{"compound": "Hf2TiAg", "space_group": "P4/mmm", "method": "HSE06", "average DOS within approximately ±0.2 eV of the Fermi level [states/eV per atom]": 0.532, "mean Fermi velocity ⟨v_F⟩ [10⁵ m/s]": 2.966}
{"compound": "Al2 Ga2 S1 Se2 Te1", "space_group": "Pm, monoclinic", "method": "LDA", "volume per atom [Å³/atom]": 25}